First-principles data

Crystal & Symmetry & Case & Theory & Remark & Result \\
\hline
BaF2(110) grown on Te(10-10) & - & - & r2SCAN+rVV10 with HSE06 band edges & - & VBO (film − the substrate) -4.56 eV; CBO (film − the substrate) 3.86 eV \\
(010) MgZr3N surface & No. 63 & - & r2SCAN & - & γ_surf 1.3 J/m² \\
TaS3(10-2) on a SnO2(110) substrate, lattice match 2 & - & - & r2SCAN+rVV10 & this method failed a lab check: work of separation & separation work 0.612 J/m² \\
WSi2(001) on top of cubic ZnS(110) & - & - & r2SCAN+rVV10 with HSE06 band edges & this method failed a lab check: a barrier's change between two metals on one substrate & electron injection barrier 1.26 eV; hole injection barrier 2.15 eV \\
bcc W(110) on a HfC(100) substrate & - & - & r2SCAN+rVV10 & - & separation work 3.59 J/m²; minimum interfacial distance 2.20 Å; work function of the film minus that of the substrate 0.638 eV \\
MgNb2O4 & No. 58 & - & PBEsol & - & shear modulus of elasticity 119 GPa; Young's modulus of elasticity 291 GPa \\
Co2AlSi2(11-20) on top of Y2S3(10-1) & - & - & r2SCAN+rVV10 with HSE06 band edges & this method failed a lab check: a barrier's change between two metals on one substrate & electron injection barrier 0.941 eV; hole injection barrier 1.40 eV \\
Fm-3m NaI(100) on P-4m2 CdZnTe2(001) [zincblende (100)] & - & - & r2SCAN+rVV10 & - & separation work 0.361 J/m²; minimum interfacial distance 3.17 Å; dipole potential step across the interface -0.854 eV \\
Ca-terminated CaSnO3(010) (orthorhombic perovskite structure) with a Pb(111) overlayer & - & - & r2SCAN+rVV10 with HSE06 band edges & - & electron injection barrier 0.805 eV \\
BiOCl(001) on a Cu3TaS4(100) substrate & - & - & r2SCAN+rVV10 & - & minimum interfacial distance 2.34 Å \\
AlF3(01-12) grown on SnO2(100) & - & - & r2SCAN+rVV10 with HSE06 band edges & - & VBO (film − the substrate) -2.33 eV; CBO (film − the substrate) 5.57 eV \\
Cu2HgSiTe4(001) grown on SrTiO3(100) & - & - & r2SCAN+rVV10 with HSE06 band edges & - & VBO (film − the substrate) 1.70 eV; CBO (film − the substrate) -0.942 eV \\
Si0.8Sc0.2O1.38N0.35/4H-SiC stack & - & - & r2SCAN & a learned potential made the glass & dielectric film density 2.54 g cm⁻³; high-frequency dielectric constant of the insulator 2.70 \\
P42/mnm CrO2(110) on Fm-3m AcH2(110) & - & - & r2SCAN+rVV10 & - & separation work 2.95 J/m²; minimum interfacial distance 2.28 Å; work function of the film minus that of the substrate 4.33 eV \\
YRu4Si2 & No. 136 & partner: sapphire(0001), face: (1 0 0) & r2SCAN & - & r2SCAN-calculated adhesion work of the interface with (0001) sapphire 2.05 J/m²; wetting ratio Wa/Wc on α-Al₂O₃(0001) from the r2SCAN meta-GGA 0.39 \\
CrB4(101) on a CaO(100) substrate & - & - & r2SCAN+rVV10 & - & minimum interfacial distance 1.43 Å; dipole potential step across the interface 2.69 eV \\
Pt2Si(100) on a MoB(001) substrate & - & - & r2SCAN+rVV10 & - & separation work 3.37 J/m²; minimum interfacial distance 2.07 Å; work function of the film minus that of the substrate 0.656 eV \\
BaS(100) on a TaON(11-1) substrate & - & - & r2SCAN+rVV10 & - & separation work 0.676 J/m²; minimum interfacial distance 2.60 Å; dipole potential step across the interface -1.64 eV \\
interface of ZnMgSe (75% Zn) with AlPSb (12.5% Sb) grown on AlAs0.5625P0.4375(110) & - & - & HSE06 with spin–orbit coupling & this method failed a lab check: barrier for electrons & CBO (second layer − the first layer) -0.179 eV \\
TiAl(101) on a BeTe(110) substrate & - & - & r2SCAN+rVV10 & this method failed a lab check: work of separation & separation work 1.21 J/m² \\
TaB2(0001) on an AlN(0001)B substrate, lattice match 2 & - & - & r2SCAN+rVV10 & this method failed a lab check: work of separation & separation work 4.69 J/m² \\
P63/mmc AuSn(10-10) on P63/mmc WS2(0001) & - & - & r2SCAN+rVV10 & - & minimum interfacial distance 2.97 Å; dipole potential step across the interface -0.149 eV \\
Im-3m Mo(110) on P21/c HfO2(10-1) & - & - & r2SCAN+rVV10 with HSE06 band edges & this method failed a lab check: a barrier's change between two metals on one substrate & electron injection barrier 1.78 eV; hole injection barrier 3.89 eV \\
PbClF(001) grown on BaSnO3(100) & - & - & r2SCAN+rVV10 with HSE06 band edges & - & VBO (film − the substrate) -1.56 eV; CBO (film − the substrate) 0.143 eV \\